Computed values

Task: estimate the HSE06 + spin-orbit coupling result for positive charge carriers (holes) in tetragonal C10H8CdN2O4S (#113).
Answer: thermopower at 900 K for a doping level of 1e+18 cm⁻³ 735 μV/K, thermopower at 900 K for a doping level of 1e+19 cm⁻³ 537 μV/K, thermopower at 900 K for a doping level of 1e+20 cm⁻³ 339 μV/K and thermopower at 900 K for a doping level of 1e+21 cm⁻³ 146 μV/K

Q: What does r2SCAN give for Er2Si2O7 (P21/c)?
A: The Er RMS displacement per axis at 298 K is 0.067 Å, the Si RMS displacement per axis at 298 K is 0.063 Å and the O RMS displacement per axis at 298 K is 0.088 Å.

Task: estimate the r²SCAN+U result for tetragonal Ti2VO6 (#136) (remark: has imaginary modes; without LO-TO splitting).
Answer: highest phonon wavenumber at q = 0 (without LO–TO splitting) 817 cm⁻¹

Task: estimate the r2SCAN result for CuAu-ordered GaAlN2.
Answer: strongest IR peak position 583 cm⁻¹, highest infrared intensity among the vibrational modes 1530 km/mol, total IR intensity 3811 km/mol and ω_LO,max 835 cm⁻¹

Q: What does r²SCAN+U give for åkermanite-type Sr2CoSi2O7?
A: The Sr RMS displacement per axis at 298 K is 0.089 Å, the Co RMS displacement per axis at 298 K is 0.081 Å, the Si RMS displacement per axis at 298 K is 0.073 Å and the O RMS displacement per axis at 298 K is 0.098 Å.

Task: estimate the r²SCAN+U and r²SCAN+U+rVV10 result for O1-nickel dioxide.
Answer: static k value 12.8

Q: What does r2SCAN give for cubic Nb3Sb (#223)?
A: The dω/dP of the highest-frequency phonon is 3.0 cm-1/GPa, the −d ln ω_max/d ln V is 2.22, the minimum mode Grüneisen parameter γ_min (ω ≥ 50 cm-1) is 1.5 and the B is 180 GPa.

Task: estimate the r²SCAN and r²SCAN+rVV10 result for triclinic Ag2AsPSe4 (#1).
Answer: refractive index with the optical electric field at polar angle 89° from the z-axis and azimuthal angle 50° from the x-axis 2.590, refractive index with the optical electric field at polar angle 29° from the z-axis and azimuthal angle −42° from the x-axis 2.929 and refractive index with the optical electric field at polar angle 61° from the z-axis and azimuthal angle 140° from the x-axis 3.008